ScCuAl4Ge2 (R-3m), +1.2% shear strain between [0001] and [11-20]
functional: DFT (PBEsol)
density of states within about 0.2 eV of the Fermi energy: 0.200 states/eV per atom
strain energy: 0.464 meV atom⁻¹
shear stress τ: 0.709 GPa

AlFeU (P6̄2m, hexagonal)
functional: DFT (r2SCAN)
remark: doubtful
density of states within about 0.2 eV of the Fermi energy: 1.243 states/eV per atom
spin polarisation near the Fermi level: 47.55 %
highest spin magnetic moment among all atomic sites: 2.299 μ_B

IrBa₂O₄ (I4/mmm, tetragonal), +1% biaxial strain in the (001) plane
functional: hybrid DFT (HSE06)
density of states within about 0.2 eV of the Fermi energy: 0.411 states/eV per atom
strain energy: 2.967 meV atom⁻¹
mean in-plane stress (negative in compression): 2.937 GPa

CrPdS₄ (P2/m, monoclinic)
functional: hybrid DFT (HSE06)
density of states within about 0.2 eV of the Fermi energy: 0.275 states/eV per atom
spin polarisation near the Fermi level: 32.76 %
highest spin magnetic moment among all atomic sites: 2.936 μ_B